{"compound": "rhombohedral S8 V1 Zr3", "space_group": "R-3m", "method": "GGA-PBEsol", "magnetic moment per atom [μ_B/atom]": 0.08}
{"compound": "cubic Mn1 V3", "space_group": "Fm-3m", "system": "(110) surface plane, slab thickness = 8.2 Å", "method": "DFT-LDA", "remark": "doubtful: it includes the strain energy of another functional's geometry", "specific surface energy [J m-2]": 3.13}
{"compound": "Ni2 Pd1 Pt1", "system": "thin film exposing the (11-20) face, approximately 8 Å thick, with Co on the outermost Pd sites", "method": "GGA-PBEsol", "magnetic moment per atom [μ_B/atom]": 0.70}
{"compound": "Ti2Mo2Ru", "space_group": "I4/mmm", "method": "GGA-PBEsol", "density of states N(E) averaged over approximately E_F ± 0.4 eV [states/eV per atom]": 0.539}